At the PBE0 level, ordered SnGeTe1.5S1.5 (P2_1) (remark: doubtful: it includes the strain energy of another functional's geometry) shows an energy of mixing from SnGeS3 and SnGeTe3 in the P21/c structure of 19.22 meV/atom.